Computed values

Formula  Symmetry  Case  Method  Electron affinity [eV]  experimental value
SrRuF6  P-1  (01-1) surface, ending in F over F, F and SrRu, from the bulk band edges  HSE06  5.8  -
BiCuPtS3  P212121  (100) surface, ending in Bi over Cu, 3 S, Bi, 2 Pt, Cu and 3 S, from the bulk band edges  r²SCAN  2.7  -
(010)-oriented Ag<sub>2</sub>GeS<sub>3</sub> surface  Cc  S termination above GeS, from the bulk band edges  HSE06  4.5  -
(010)-oriented In<sub>3</sub>PS<sub>3</sub> surface  Pmn2<sub>1</sub>  InS termination above S, InS and InP, from the bulk band edges  HSE06  5.2  -
(100)-oriented beta-Na<sub>2</sub>CuP<sub>2</sub>O<sub>7</sub> surface  -  Na termination above O, from the bulk band edges  r²SCAN  3.5  -
(110)-oriented HgCdS<sub>2</sub> surface  Pna2<sub>1</sub>  CdS termination above CdS, from the bulk band edges  r2SCAN+rVV10  5.2  -
(100)-oriented Ag<sub>2</sub>PO<sub>3</sub>F surface  C2/c  O (out of OF) termination above P, O, F (out of OF) and Ag, from the bulk band edges  HSE06  5.6  -
K2Ca(SO4)2·H2O  P21/m  (001) surface, ending in O over O and S, from the bulk band edges  r²SCAN  0.8  -
SrIn2Se4  Fddd  (001) surface, ending in half a plane of Se over In, In, 4 Se, In, In, 2 Se, 2 Sr, 2 Se, In, In, 4 Se, In, In, 2 Se and 2 Sr, from the bulk band edges  r2SCAN+rVV10  4.4  -
(001)-oriented cryolite-type Na<sub>3</sub>VF<sub>6</sub> surface  -  Na termination above F, from the bulk band edges  r2SCAN+U  2.5  -
(110)-oriented AgCuAl<sub>2</sub>Te<sub>4</sub> surface  I-4  AgAlTe<sub>2</sub> termination above CuAlTe, from the bulk band edges  r2SCAN+rVV10  3.6  -
(110)-oriented C-type Gd<sub>2</sub>O<sub>3</sub> surface  -  GdO<sub>2</sub> termination above O, from the bulk band edges  HSE06  0.6  Gd2O3 (Ia-3): electron affinity = 2.5 eV
(101)-oriented Ruddlesden–Popper Ba<sub>3</sub>Hf<sub>2</sub>S<sub>7</sub> surface  I4/mmm  half a layer of S termination above HfS, S and Ba, from the bulk band edges  HSE06  4.1  -
(101)-oriented MgZnSi<sub>2</sub>As<sub>4</sub> surface  I-4  half a layer of As termination above Zn, from the bulk band edges  HSE06  3.3  -
(10-11)-oriented Sr<sub>4</sub>HfO<sub>6</sub> surface  R-3c  O termination above 2 Sr, from the bulk band edges  HSE06  -0.9  -
(100)-oriented KAu(IO<sub>3</sub>)<sub>4</sub> surface  C2  half a layer of O termination above half a layer of O and I, from the bulk band edges  HSE06  5.2  -
RbInS2  C2/c  (110) surface, ending in In over 2 S and S, from the bulk band edges  HSE06  2.7  -
(10-17)-oriented Ba<sub>6</sub>SnNb<sub>4</sub>O<sub>18</sub> surface  R-3m  half a layer of O termination above Sn, from the bulk band edges  HSE06  1.9  -
(110)-oriented wurtz-stannite Li<sub>2</sub>CdSiS<sub>4</sub> surface  -  Cd termination above S, from the bulk band edges  HSE06  2.8  -
(110)-oriented ScMoF<sub>6</sub> surface  Fm-3m  half a layer of F termination above ScMoF<sub>2</sub>, from the bulk band edges  HSE06  3.9  -
(30-1)-oriented CdZnSe<sub>2</sub> surface  Cm  Se termination above Cd<sub>2</sub>Zn<sub>2</sub>Se<sub>3</sub>, from the bulk band edges  r2SCAN+rVV10  4.6  -
(110)-oriented clinopyroxene CaMgGe<sub>2</sub>O<sub>6</sub> surface  -  O termination above Mg, from the bulk band edges  r²SCAN  3.6  -
(210)-oriented Sr<sub>3</sub>NF<sub>3</sub> surface  Pm-3m  F (out of SrF<sub>2</sub>) termination above SrF (out of Sr<sub>2</sub>NF) and SrF<sub>2</sub>, from the bulk band edges  HSE06  1.3  -
goethite (FeO(OH))  Pnma  (001) face, H termination above half a layer of O, half a layer of O and Fe, from the bulk band edges  HSE06  4.6  -